compound, space group, case, method, computed VBM–CBM gap [eV], observed
Nb2MnO6, "P4_2/mnm, tetragonal", on the lattice of CuNb2O6, HSE12, 2.71, -
GaCa2BaO4F, "I4/mcm, tetragonal", -, DD-PBE0, 6.78, -
B3Al4As6P, "Imm2, orthorhombic", -, hybrid DFT (HSE06), 1.09, -
Ag3Nb, "P4/nmm, tetragonal", on the lattice of HfAg3, MS-B86bl, 0.00, -
In2CuSn2, "C2/m, monoclinic", -, MN15-L, 0.00, -
InAs, P63/mmc, -, HSE12s, 0.00, InAs (F-43m): band gap = 0.35 eV (298 K)
CrCs2ClBr5, "I4mm, tetragonal", spins alternating (001) planes, hybrid DFT (HSE06), 0.00, -
Ga2Si2O7, "C2/m, monoclinic", -2.4% uniaxial strain along [001], RS-DDH, 6.77, -